First-principles data

| crystal | space group | system | functional | tensile surface stress averaged over directions [N/m] |
|---|---|---|---|---|
| zinc-blende CdTe | F-43m | (110) surface, ending in CdTe over CdTe | r2SCAN+rVV10 | 0.3 |
| (041) orthorhombic TNSe surface | - | top layer Se (out of 3 Se), then Se, half a layer of Ta, Ni, Se, Ta, 3 Se, 2 Se (out of 3 Se) and Se | r2SCAN+rVV10 | 0.2 |
| orthorhombic mercury hydroxyfluoride (Hg(OH)F) | P212121 | (001) facet, top layer Hg, then OHF | r2SCAN meta-GGA | 0.6 |
| ZrAu2 | I4/mmm | (110) surface, ending in ZrAu2 over ZrAu2 | r2SCAN meta-GGA | 3.3 |
| (001) orthorhombic RuSb surface | Pnma | top layer Sb, then Ru | r2SCAN meta-GGA | 0.6 |
| (0001) rhombohedral SrGa2Sb2 surface | R-3m | top layer Ga, then Sb | r2SCAN+rVV10 | -0.2 |
| (100) tetragonal TiWCu surface | P4/nmm | top layer half a layer of TiWCu, then TiWCu | r2SCAN meta-GGA | 2.5 |
| CH3O3PPb | R-3 | (10-10) surface, ending in H (out of H2O) over H, HC (out of H3CPO), H, H, CO, O (out of HO), H2P (out of H2CP), Pb, O, HO (out of H2O) and CO | r2SCAN+rVV10 | 0.1 |
| (010) orthorhombic Ba2F5 surface | Ibam | top layer half a layer of F, then F and Ba | r2SCAN meta-GGA | 0.2 |
| (103) triclinic V7O13 surface | P-1 | top layer 2 O, then O, O and O | r2SCAN meta-GGA | 1.6 |
| (101) orthorhombic MnFeGa surface | Pnma | top layer Ga, then Mn | r2SCAN meta-GGA | 1.8 |
| monoclinic Ni3Mo2O8(TeO3) | C2/m | (11-1) facet, top layer O, then O and O | r2SCAN+U | 0.9 |
| (110) orthorhombic Ba3Sb2O surface | Pbam | top layer Ba, then O | r2SCAN+rVV10 | 0.6 |
| (01-12) rhombohedral Sr2Rh3Ir surface | R-3m | top layer half a layer of RhIr, then Sr | r2SCAN meta-GGA | 1.6 |
| (001) orthorhombic TaW surface | Imma | top layer W, then Ta | r2SCAN meta-GGA | 3.5 |
| orthorhombic osmium(IV) bromide (OsBr4) | Pbca | (001) facet, top layer 2 Br, then Os | r2SCAN+rVV10 | 0.0 |